First-principles data

[transition-state theory on HSE06-D3(BJ)//r2SCAN+rVV10 with a CCSD(T) cluster correction] α-quartz SiO2(0001) with 9.7 geminal silanols per nm², etch step (*O)2SiF2 + CH2F2(g) → (*O)SiF3 + *OCH2F (CH2F2 breaking the Si-O back bond), 1.44 nm² cell (remark: r2SCAN+rVV10 missed its lab check on barriers; a lower path may exist): common logarithm of the rate in s⁻¹ per empty site for crossing the barrier from the gas at 1 Torr and 25 °C = -51.3, common logarithm of the rate in s⁻¹ per empty site for crossing the barrier from the gas at 1 Torr and 250 °C = -29.0, common logarithm of the rate in s⁻¹ per empty site for crossing the barrier from the gas at 1 Torr and 600 °C = -16.9, log10 of the rate constant in s⁻¹ for passage from the adsorbed state through the TS at 25 °C = -45.7, log10 of the rate constant in s⁻¹ for passage from the adsorbed state through the TS at 250 °C = -21.5, log10 of the rate constant in s⁻¹ for passage from the adsorbed state through the TS at 600 °C = -8.6
[transition-state theory on HSE06-D3(BJ)//r2SCAN+rVV10] Si(100)-(2×1) with H-Si-Si-H surface dimers, reaction Si-H* + SiH2I2 → Si-SiH2I* + HI (ligand exchange on a hydrogen-ended surface), 1.18 nm² cell (remark: not checked against measurements): lg(r/s⁻¹) per free surface site, gas → TS, 1 Torr, 100 °C = -10.6, lg(r/s⁻¹) per free surface site, gas → TS, 1 Torr, 200 °C = -8.2, lg(r/s⁻¹) per free surface site, gas → TS, 1 Torr, 300 °C = -6.5, lg(r/s⁻¹) per free surface site, gas → TS, 1 Torr, 400 °C = -5.4, common logarithm of the rate constant in s⁻¹ for the adsorbed reactant to cross the barrier at 100 °C = -5.9, common logarithm of the rate constant in s⁻¹ for the adsorbed reactant to cross the barrier at 200 °C = -1.9